Computed values

- RuNi3La2As4 [P-4m2]: DFT (r2SCAN) average spin moment per Ru atom including induced moments 0.33 μB
- MoCaO4 [I41/amd]: DFT (r2SCAN) energy offset between the first and second valence bands 0.01 eV
- Mg5Au4Ga [P4/mmm]: DFT (r2SCAN) ρλ figure of merit along the worst transport axis 11.3 ×10⁻¹⁶ Ω m²
- Er2P3N7 [P-421m]: DFT (r2SCAN) distance between the nearest phosphorus and nitrogen atoms 1.57 Å, distance between the nearest erbium and nitrogen atoms 2.34 Å